Computed values

When Bi2 Fe1 O6 Ru1 (R3) (-1% biaxial strain in the (0001) plane) is calculated with PBEsol, the (0001) out-of-plane strain is 1.905 %.
We ran r²SCAN on Ag1 Co2 Ir1 (P3m1) (remark: doubtful: it includes the strain energy of another functional's geometry) and found that its heat of formation is 0.20 eV per atom.
We ran PBEsol on Er1 Mo4 Nb1 (F-43m) and found that its DOS near EF (about ±0.2 eV) is 1.295 states/eV per atom, its spin polarisation in the vicinity of the Fermi level is -55.63 % and its max. atomic spin moment ms is 2.685 μB.
We ran PBE+D3(BJ) on 1T-SnS₂ and found that its theoretical density is 4.512 g/cm^3, its average nearest-neighbor distance is 2.580 Å, its lattice constant a is 3.664 Å, its cell parameter along the c axis is 5.788 Å and its d_min(Sn–any atom) is 2.580 Å. Experiment gives SnS2 (P-3m1) a density of 4.49 g/cm³ and a = 3.646, c = 5.88 Å (CdI2 type).